DFT results

Compound & Space group & System & Functional & Remark & Density of states within about 0.2 eV of the Fermi level [states/eV per atom] \\
\hline
orthorhombic AlGaNP & No. 25 & -1% biaxial strain in the (001) plane & AM05 & doubtful & 0.061 \\